Calculated properties

- Na1 O8 Rb3 W2 (P-3m1, #164), As dopant on an O site (2-fold site), 1/16 substitution: PBEsol (remark: doubtful: the cell's symmetry or starting geometry may have kept it from a lower structure) substitution energy 5.44 eV
- In4SbTe3 (I4/mmm), (100) surface, 6.1 Å film: LDA work function φ 4.69 eV
- Cd5 Mg1 S4 Te2 (P3m1, #156), Se dopant on a Te site (next to 4 Cd), 1/8 substitution: PBEsol substitution energy -0.56 eV
- SrCuInSe3 (P21/m): MACE-MPA-0 (machine-learned potential) mean atomic volume 25.2 Å3/atom
- In4 Po1 Rb4 Te3 (Cm, #8): PET-MAD-S 1.6 (machine-learned potential) bulk modulus B 21 GPa
- Zr2PbC MAX phase, (11-20) facet, 8.4 Å thick film: r2SCAN+SOC computed E_gap 0.00 eV
- SrPdIn4 (P21/m), Y substituting for Sr, 1 in 4: r2SCAN average DOS within approximately ±0.4 eV of the Fermi level 0.347 states/eV per atom
- Cr1 Ir1 Ti2 (P4/mmm, #123): optPBE-vdW mean atomic volume 14.4 Å3/atom
- Nb3 Te4 (P63/m, #176), Br dopant on a Te site (6-fold site), 1/16 substitution: PET-OMAD-S (machine-learned potential) substitution energy 0.45 eV
- TiNi3Ge2 (P63/mmc), Ta substituting for Ti, 1 in 6: r2SCAN+rVV10 average DOS within approximately ±0.4 eV of the Fermi level 0.659 states/eV per atom
- Ag1 Al1 B1 Na1 S4 (C2, #5): LDA computed E_gap 2.15 eV
- N1 O2 Zr6 (Pnnm, #58): vdW-DF2 average DOS within approximately ±0.4 eV of the Fermi level 0.607 states/eV per atom
- Mn2 Si2 Y1 (I4/mmm, #139), (100) facet, 3.8 Å thick film: HSE06 computed E_gap 0.00 eV
- Ba1 Ni1 Si1 (P4/nmm, #129): PBEsol (remark: without LO-TO splitting) top zone-centre optical mode 358 cm^-1
- Au2 Pd2 Ti3 Zr5 (Imm2, #44): PBEsol polycrystalline longitudinal sound velocity 4.606 km/s, polycrystalline shear wave velocity 2.117 km/s, θD from the mean sound velocity 268.1 K
- Ag3 F7 Pt1 (Cm, #8), neutral Pt-on-Ag antisite defect (8-fold site), 33 atoms/cell: HSE06 computed occupied-unoccupied gap 0.891 eV, net spin magnetic moment per cell 1 μ_B, highest spin magnetic moment among all atomic sites 0.590 μ_B
- N5 Sc4 Y1 (I4/m, #87), (100) facet, 3.6 Å thick film: HSE06 ionization energy 4.06 eV
- Ni1 Ti2 Zn5 (I4/mmm, #139), neutral Ni-on-Ti antisite defect, 32-atom cell, chemical potentials of the pure elements: r2SCAN+rVV10 energy of formation 0.13 eV
- Fe1 Ni7 (I4/mmm, #139), neutral H interstitial, 32 atoms/cell: PBEsol (remark: doubtful: the average over energy may be far from the value at the Fermi level itself, and can even change the other way) spin polarization near EF -56.77 %
- Ge2 S2 Se8 Sn3 (Cm, #8): HSE06+D3 computed min. direct gap 1.076 eV
- cubic boron arsenide (F-43m, #216), Ni dopant on a B site, 1/27 substitution: PBEsol (remark: doubtful) net spin magnetic moment per cell 0.176 μ_B, highest spin magnetic moment among all atomic sites 0.056 μ_B
- Rh4CuAl5 (P4/mmm): r2SCAN+rVV10 average DOS within approximately ±0.4 eV of the Fermi level 0.239 states/eV per atom
- As1 In6 N5 (P31m, #157), neutral In vacancy (site 3 of 3), 36-atom cell, chemical potentials of the pure elements: LDA (remark: doubtful: it includes the strain energy of another functional's geometry) energy of formation 3.66 eV
- LaCrOSe2 (C2/m), (010) surface, 7.7 Å film: PBEsol E_surf 1.03 J m-2
- SrYPt2Ga2 (C2/m), neutral Sr vacancy, 24-atom cell: HSE06 average DOS within approximately ±0.4 eV of the Fermi level 0.502 states/eV per atom
- C1 Co1 Fe1 Ge2 La2 (Cm, #8), (010) facet, 6.0 Å thick film: LDA average DOS within approximately ±0.2 eV of the Fermi level 0.873 states/eV per atom
- La1 P1 Pd1 (P63/mmc, #194), Pt dopant on a Pd site, 1/8 substitution: r2SCAN (remark: doubtful) average DOS within approximately ±0.4 eV of the Fermi level 0.304 states/eV per atom
- As2 La1 Pd2 Sr1 (P-3m1, #164): r2SCAN average DOS within approximately ±0.2 eV of the Fermi level 0.238 states/eV per atom
- Ag2 Sn1 (C2/m, #12), As dopant on a Sn site, 1/12 substitution: HSEsol average DOS within approximately ±0.4 eV of the Fermi level 0.278 states/eV per atom
- Ge2 La1 Mg1 Rh1 (I-4m2, #119), (100) facet, 10.4 Å thick film: HSE06 (remark: doubtful: it includes the strain energy of another functional's geometry) E_surf 1.40 J m-2
- Al1 Co1 Rh1 Ru1 (P3m1, #156), (11-20) facet, 6.8 Å thick film: r2SCAN+rVV10 average DOS within approximately ±0.2 eV of the Fermi level 0.758 states/eV per atom, spin polarization near EF -28.18 %, highest spin magnetic moment among all atomic sites 2.236 μ_B
- Hf2Zr2VS10 (C2/m): r2SCAN+D3(BJ) a 21.91 Å, cell parameter along the b axis 3.616 Å, unit cell dimension c 8.485 Å